First-principles data

Calculations on the gas-phase reaction Se(OiPr)2 + H2O → Se(OH)(OiPr) + iPrOH with CCSD(T)//PBE0-D3(BJ) (remark: not checked against measurements; the barrier from the reactants' complex may be much higher) yield a Δ‡H (one step, 298 K, from separated reactants) of 126.0 kJ mol⁻¹.

Calculations on Ti at the coincidence interface of Mo(110) with N-terminated wurtzite AlN(000-1) (one solute atom per 0.84 nm², matched at 6:5 surface cells, rotated by 19.5°, AlN strained by 1.4% and -0.6%) with PBEsol (remark: the same calculation in r2SCAN missed its lab check; an idealized interface, with no sites tried inside the AlN; includes a transfer of charge that parted faces wouldn't have) yield a Rice-Wang strengthening energy per solute atom (positive = strengthening, negative = embrittling), solute remaining on the AlN surface of -4.98 eV.

With LDA, we obtain for the rock-salt phase of MgO ((111)-oriented single-domain R-3m film, misfit strain um = +2%, pseudocubic axes ordered a ≤ b ≤ c, 0 K, fixed-strain boundary conditions) (remark: not checked against measurements; r2SCAN+rVV10 misses the rise in permittivity seen in real (Be,Mg)O films) an out-of-plane dielectric constant between fields of ±1 MV/cm of 10.4, an induced OOP polarization at a bias field of 1 MV/cm of 0.83 μC/cm2 and an electrostatic energy density stored at 1 MV/cm along the film normal of 0.42 J/cm³.

With RPBE on rescaled r²SCAN geometries, we obtain for O trapped at a vacancy of Ti in TiSi2 (Cmcm) (O next to 3 Si, including the vacancy's formation, O taken from O2 gas, removed Ti referred to the pure element) (remark: not checked against measurements) a solution energy without ZPE correction of 1.35 eV and a solution energy including r2SCAN zero-point energy of 1.39 eV.

Calculations on the reaction benzaldehyde → C7H5O* + H* (by C-H scission, with the H going to the surface's N) on bare (100) face of TiN (1.16 nm² supercell) with RPBE//r²SCAN+rVV10 (remark: not checked against measurements) yield a final-state energy with products adsorbed, relative to reactants at infinite separation of 0.91 eV.

With r²SCAN ΔSCF on r²SCAN+rVV10 geometries, we obtain for a C atom (bonded to 3 H and Si; C-Si 1.86 Å; one of 3 alike) of intact adsorbed SiMe4 on (2×2)-O_fcc/Ir(111) at θ_O = 0.25 (surface coverage 0.98 nm⁻²) (remark: its lab check passed, but had no case like this; the hole is probably overscreened in this small cell) a binding energy of the C 1s photoemission line (zero at the Fermi level, calibrated using one measured line) of 283.50 eV.

Calculations on gaseous AgCl(thf) (thf: tetrahydrofuran) with PBE0-D3(BJ) yield an interatomic distance between the central silver atom and the chlorine atom of the ligand of 2.272 angstrom, an interatomic distance between the central silver atom and the oxygen atom of the ligand of 2.173 angstrom, a q_IAO of the central Ag of 0.54 e and a Bader partial charge on the Ag centre of 0.52 e.

Calculations on the etch step H(g) → H (on the site's own Si), with the surface's Si-Si (the named bond) parted (the first reaction of H• near the Si-Si back bond of (*Si)2SiCl2; once the site has reacted with 1 Cl2) on Si(111) with every top Si atom bearing a single Cl (1.15 nm² surface cell) with HSE06-D3(BJ)//r²SCAN+rVV10 with a ωB97M-V cluster correction (remark: not checked against measurements; an adsorbed atom starts beneath the surface; includes the strain of a crowded layer) yield an E_ads before reaction (negative = bound) of 0.03 eV.

Calculations on ordinary Zn–O bond in the vicinity of the interface of amorphous Al2O3 on amorphous InGa3Zn2O8 (0.5 Å into the amorphous InGa3Zn2O8 from interface 2, total charge 0, reaction: Zn-O + H2 → Zn-H + H-O) with HSE06 (remark: one path at one site in one model; the H2 is bound to the site; the start is hardly a minimum; not checked against measurements) yield an IS energy referenced to the separated reactants, neutral site and gas-phase H2 of 1.24 eV.

Calculations on the Mo(NH)F2 adsorbate on the mixed molybdenum/nitrogen termination of beta-Mo2N(001) with rev-vdW-DF2 yield a net atoms-in-molecules (AIM) charge of the adsorbate of -0.80 e, a ΔΦ_ads at an area of 1.08 nm² per adsorbate of 0.82 eV and a maximum harmonic vibrational wavenumber of the adsorbate of 3410 cm-1.

With r2SCAN, we obtain for an In atom (neighbours O at 2.10, 2.15, 2.18, 2.18, 2.25 and 2.39 Å; nearest metal Ga at 3.07 Å; 4.1 Å from the defect) at an O vacancy holding one H (charge 0; as H on metal; the missing O was bonded to 1 In and 2 Ga; nearest metals In at 2.0 Å, Zn at 2.2 Å, In at 3.1 Å, Ga at 3.2 Å and Ga at 3.2 Å) in amorphous 2:3:1 indium-gallium-zinc oxide (remark: not checked against measurements; a learned potential made the glass; this method's Ga and In couplings were 30 to 70% too small in two measured radicals; the isotropic part lacks core polarization; this form is never the stable one in HSE06) an a_iso(¹¹⁵In) of 247 MHz, a smallest-magnitude principal value of the ¹¹⁵In hyperfine tensor of 242 MHz, a principal value of A(¹¹⁵In) with the second-largest magnitude of 243 MHz and a principal ¹¹⁵In hyperfine coupling constant of greatest magnitude of 257 MHz.

Calculations on interstitial Ni in α-GeSe (Pnma) with r²SCAN+rVV10 with HSE06 band edges (remark: a lower state may be missing; such peaks were too low in GaN) yield an emission peak energy for radiative electron capture in charge state +1 of 0.68 eV.

Calculations on amorphous SiOₓ (x = 1.5) containing one interstitial Ru atom (in charge state 0, mean value across supercells) with DD-PBE0 on r²SCAN geometries (remark: not checked against measurements; the glass is a bond-switching model; an electronic state is unsure; may be too low, as a lower state was found) yield an activation barrier for moving 10 Å from the ground-state site of 4.18 eV.

With RPBE//rev-vdW-DF2, we obtain for the reaction AlCl3(g) → 1/2 [AlCl3]2(g) (remark: this method missed its lab check, putting depositions too far uphill) a ΔEel for the reaction of -0.46 eV, a Gibbs free energy change at 200 °C for gaseous reactants and products each at 1 bar of -0.05 eV, a Gibbs free energy change at 300 °C for gaseous reactants and products each at 1 bar of 0.03 eV and a Gibbs free energy change at 400 °C for gaseous reactants and products each at 1 bar of 0.11 eV.

With dielectric-dependent range-separated hybrid r²SCAN, we obtain for Fe on W's site beside an adatom of H in free-standing monolayer 2H-WS2 (remark: a charge is only barely stable; such values missed their lab check) a (−/2−) defect level above the top of the valence band of 2.89 eV, a (−/2−) defect level below the bottom of the conduction band of 0.04 eV and a vacuum-aligned ε(-1/-2) of -3.55 eV.

Calculations on a H interstitial paired with a H interstitial in ZnSe (most stable geometry for each charge state) with r2SCAN (remark: not checked against measurements) yield a relaxation volume of the defect with charge 0 of 6.7 Å^3, a lowest (most negative or least positive) strain derivative of the formation energy among defect orientations, (001) biaxial tension, q = 0 of -29 meV/%, a (dE_f/dε_∥)_max over orientations, (001) biaxial strain, tension positive, q = 0 of -19 meV/%, a minimum ∂E_form/∂ε over orientations, uniaxial tension along [110] with lateral relaxation, charge state 0 of -15 meV/% and a highest slope of formation energy vs. tensile strain among defect orientations, uniaxial stress along [110], charge 0 of -10 meV/%.

With ωB97M-V//r²SCAN+rVV10, we obtain for the reaction N-H* + HfCp2Cl2 → N-Hf(C5H5)2Cl* + HCl (HfCp2Cl2 = dichlorobis(cyclopentadienyl)hafnium) on AlN(0001) with 75% of the surface Al atoms bearing NH2 and 25% bearing NH3 (1.00 nm² supercell) (remark: not checked against measurements; crowded by its periodic images; the polar slab has an unscreened field) a reaction energy from the separated reactants to the separated products of 1.23 eV.

With transition-state theory on optB88-vdW//r²SCAN+rVV10, we obtain for the reaction Ru(tmm)(CO)3 → Ru(tmm)(CO)2* + CO* (Ru(tmm)(CO)3 = tricarbonyl(trimethylenemethane)ruthenium) at a full inhibitor layer of 2,2,6,6-tetramethyl-3,5-heptanedione (enol) (bound by Hthd → C11H19O2* + ½ H2; 1.3 per nm²) on clean Cu(111) surface (1.48 nm² surface unit cell, gas-phase pressure of 10 Pa) (remark: not checked against measurements; from a constrained structure, not a true saddle; the inhibitors move aside, over an unknown barrier; the product can fall back, so it assumes a further step that takes 1 s; the top may be a constrained point on the way into the layer; with estimated vibrations) a log10 of the net rate per site in s⁻¹ at 150 °C, ignoring competing reactions of -7.9, a log10 of the net rate per site in s⁻¹ at 250 °C, ignoring competing reactions of -8.9 and a log10 of the net rate per site in s⁻¹ at 350 °C, ignoring competing reactions of -9.6.

With PBEsol, we obtain for wurtzite GaN with Gd on 8.33% of the cation sites ((0001) film at -3% biaxial strain, one quasi-random Ga44Gd4N48 cell, single domain) (remark: not checked against measurements) an elastic tensor component C11 of 337 GPa, an elastic tensor component C12 of 162 GPa, an elastic tensor component C13 of 119 GPa, an elastic tensor component C33 of 372 GPa and an elastic tensor component C44 of 70 GPa.

Calculations on an O atom (bonded to 4 Zn; 3.52 Å from the defect) at an O vacancy (charge 0; the missing O was bonded to 4 Zn; nearest metals Zn at 1.6 Å, Zn at 1.7 Å, Zn at 1.7 Å, Zn at 1.9 Å and Zn at 3.7 Å) in amorphous Ga-Zn oxide (Ga:Zn = 1:5) with LAK on r²SCAN geometries (remark: such values missed their lab check; a learned potential made the glass) yield an electric quadrupole coupling constant C_Q of the O-17 nucleus of -3.05 MHz.

Calculations on a top Ba atom (originally bonded to 7 F) carrying 1 CH3 (the surface has 1 F fewer) on BaF2(111) (1.48 nm² cell) with r²SCAN+rVV10 yield an atoms-in-molecules (AIM) Bader charge of Ba of 1.69 e, a total Bader charge of the ligands of -0.79 e, an outward displacement Δz of the barium atom of 0.00 angstrom, a smallest bond length linking the barium atom to the surface of 2.63 angstrom and a residual coordination number of the Ba atom to the surface of 6.

With r²SCAN+rVV10, we obtain for initially bare amorphous Al2O3, after adsorbing 5.4 HF per nm² (1.11 nm² cell) (remark: a rebuilt layer, which a real surface needn't reach; one patch of a glass that a learned potential made; the slab may be too thin) a nbb,broken per simulation cell of 5.

With PW6B95-D3(BJ)//ωB97X-D3(BJ), we obtain for the reaction of VOCl3 with SiH4 to form VO(SiH3)Cl2 and HCl in the gas phase (remark: not checked against measurements; a species has a lower, rearranged form) an enthalpy of reaction at 298 K of 98.9 kJ mol⁻¹.

With r2SCAN, we obtain for a Ti interstitial in β-Si3N4 (total magnetic moment 2 μB for q = 0 and 1 μB for q = -1, metastable configuration at q = 0) (remark: one charge is never the lowest (negative U); this method missed its lab check) a (0/−) defect level above the top of the valence band of 2.99 eV and a (0/−) defect level below the bottom of the conduction band of 2.00 eV.

With PBEsol, we obtain for tetragonal Ni12P5 (structure optimized with r2SCAN) a product of bulk resistivity and electron mean free path for current along a, with constant mean free path of 18.6 ×10⁻¹⁶ Ω m², a ρ₀λ product along c (constant mean free path approximation) of 11.2 ×10⁻¹⁶ Ω m² and a ratio λ/⟨σ⟩ of mean free path to direction-averaged conductivity (constant λ) of 15.3 ×10⁻¹⁶ Ω m².

With r²SCAN + Boltzmann transport, we obtain for I4/mmm Pt2Si(112) with one adsorbed F atom per cell (simulation cell covering 137 Å² of surface) (remark: this method missed its lab check on pure metals) a non-specularity 1 − p of electron scattering (0 if specular) of 0.783, a ⟨Δρ·d⟩ per surface, average over current directions, thick film of 23.48 μΩ cm nm, a (ρ − ρ_bulk)·d per surface of a thick film, current parallel to [11-1] of 20.28 μΩ cm nm, a (ρ − ρ_bulk)·d per surface of a thick film, current parallel to [1-10] of 26.63 μΩ cm nm, a non-specular (diffuse) scattering cross section per defect of -0.8 Å² and a rise in ρd above the clean-surface value, normalised to one defect per nm² of -0.24 μΩ cm nm.

Calculations on gaseous Se(SH) (name: (sulfanyl)selenium) with ωB97M-V without VV10//ωB97X-D3(BJ) (remark: not checked against measurements) yield a static isotropic electronic polarizability α_iso of 7.54 Å^3.

Calculations on the band of the rock of SiH3 bonded to Si (2 modes per cell) at the reacting site after the step Si2H6(g) → Si2H5* + H* (at two bonded surface atoms (bare Ge and bare Ge)) on otherwise H-covered Ge(110) (1.4 nm² cell) with PBEsol (remark: not checked against measurements; the product may have lower forms) yield an infrared intensity per cell for polarization perpendicular to the surface of 7.8 km/mol.

With rev-vdW-DF2, we obtain for CH3C(ads) on Rh(111) (surface cell area 1.01 nm²) (remark: a forced packing, past saturation) an average formation energy per adsorbate at a coverage of 10.9 nm⁻², relative to gas-phase CH4 and H2 of 1.71 eV and an average formation energy per adsorbate at a coverage of 11.9 nm⁻², relative to gas-phase CH4 and H2 of 1.99 eV.

With ωB97X-D3(BJ), we obtain for gaseous GeMe3(NMe2) (name: (dimethylamino)trimethylgermane) a zero-point energy correction of 5.247 eV.

With ωB97M-V//PBE0-D3(BJ), we obtain for the gas-phase reaction V(SiMe3)Cl3 → VCl3 + SiMe3 (remark: not checked against measurements; unsure, as CCSD(T) disagrees) a bond dissociation enthalpy at 298 K of 165.1 kJ mol⁻¹, a reaction free energy at 298 K and 1 bar of 114 kJ mol⁻¹, a reaction free energy at 500 K and 1 bar of 77 kJ mol⁻¹ and a reaction free energy at 700 K and 1 bar of 40 kJ mol⁻¹.

Calculations on H migration by the interstitial mechanism in TaN (P-62m) (at the highest saddle for diffusion in three dimensions, H next to 1 N, host N displaced off the lattice sites) with r2SCAN (remark: rough, from a coarse k-mesh) yield a relaxation volume of 4.8 Å^3.